Simulation summary

free-standing HfO2 slab (parent phase: antipolar orthorhombic Pbca, orientation: (211), cation layers: 5), hkl for a 10.0 × 5.2 × 5.0 Å cell, ε_biax = -3%, bare | r²SCAN+rVV10 (remark: not checked against measurements) | mean cation Bader charge in cation layer 1 (counted from the surface, mean of both faces) 2.63 e | mean cation Bader charge in cation layer 2 (counted from the surface, mean of both faces) 2.65 e | mean cation Bader charge in cation layer 3 (counted from the surface, mean of both faces) 2.65 e